* hexagonal PdZr3Hf3Sb2 (P-62m, hexagonal): r2SCAN volume 21.5 Å³/atom
* TaW2Ti4Nb2 (C2/m): MACE-MPA-0 (machine-learned potential) volume 17.1 Å³/atom
* monoclinic SnCdBe4S6 (P2/m, monoclinic): HSE06 (remark: doubtful: it relaxed to a cell whose proportions differ from the given one's by over 8%) volume 16.3 Å³/atom
* orthorhombic NiPt6Co2Fe3 (Amm2, orthorhombic): EAM (force field) volume 12.8 Å³/atom
* TaGe (P63/mmc): PBEsol volume 16.5 Å³/atom
* Pb2BO3Br (P321): vdW-DF3-opt2 volume 20.7 Å³/atom
* trigonal Ga7InSe7S (P3m1, trigonal), under biaxial strain of +1% in the (0001) plane: PET-OMAD-S+D3(BJ) (machine-learned potential) volume 23.4 Å³/atom
* orthorhombic Li3ClI2 (Imm2, orthorhombic): PET-MAD-S 1.6 (machine-learned potential) volume 28.1 Å³/atom